Computed values

* Ti₄NiBe in P4/mmm: r²SCAN+rVV10 E_f -0.2 eV atom⁻¹
* Y₂H₅Cl in R3m: r²SCAN+D4 ρ 3.65 g/cm3, decomposition energy (negative if stable) 58 meV per atom
* NaInTe2 in R-3m: r²SCAN+rVV10 ρ 5.49 g/cm3, decomposition energy (negative if stable) 33 meV per atom, cohesive energy (E_coh) 2.89 eV atom⁻¹
* Fe(SO₄)F in C2/c: r²SCAN magnetic moment 0.0 μB per atom
* Pa₂UGe in P4/mmm: r²SCAN ρ 14.73 g/cm3, decomposition energy (negative if stable) 41 meV per atom, cohesive energy (E_coh) 5.81 eV atom⁻¹, DOS at the Fermi level 1.17 per eV per atom
* Li₂Sr₃Ni₇ in R3̄m, spin-restricted: r²SCAN ρ 5.98 g/cm3, cohesive energy (E_coh) 3.35 eV atom⁻¹, DOS at the Fermi level 0.571 per eV per atom
* EuIrGa in Pnma: r²SCAN bulk modulus 103 GPa
* RbCr₂PS in I4mm: r²SCAN current spin polarization along the optimal direction 0.0 %, maximum altermagnetic splitting ΔE_max 0.00 eV, mean altermagnetic spin-splitting energy ⟨ΔE⟩ 0.000 eV, energy of the lowest non-altermagnetic order relative to the lowest altermagnetic order -3.3 meV per magnetic atom
* RbNa2FeF6 in Fm-3m: r²SCAN+U ρ 2.77 g/cm3, decomposition energy (negative if stable) 292 meV per atom
* SrMoTeO6 in P-421m: r²SCAN ρ 4.87 g/cm3, decomposition energy (negative if stable) 103 meV per atom, cohesive energy (E_coh) 5.07 eV atom⁻¹
* RbNbBr₃ in P6₃/mmc: r²SCAN E_f -1.3 eV atom⁻¹
* BaPoTeO₆ in P6̄c2: DD-RSH-CAM with spin-orbit coupling calculated energy band gap 4.6 eV